Calculations on a thin (100)-oriented layer of RuCoNiAl (~7 Å thick, outermost Al replaced by Ir) with PBEsol yield a density of states within about 0.2 eV of the Fermi energy of 1.558 states/eV per atom, a spin polarization near E_F of -18.70 % and a largest on-site spin moment of 1.637 μ_B.

Calculations on a neutral hydrogen interstitial defect (H_i) in PtZn3 (space group Pm-3m, #221) (32-atom supercell) with r2SCAN yield a density of states within about 0.4 eV of the Fermi energy of 0.243 states/eV per atom.

Calculations on Na substituting for Sr in SrHg3 (space group P63/mmc) (1 in 6) with r2SCAN yield a lattice constant a of 6.927 Å, a unit-cell parameter c of 5.177 Å, an average distance from the dopant site to its 12 nearest neighbors of 3.296 Å and a ΔV/V (per-atom volumes) of -1.806 %.

With r2SCAN, we obtain for the (11-20) face of Sc3HfC2S2 (space group P3m1, #156) (slab thickness = 6.8 Å) a vacuum work function of 3.11 eV.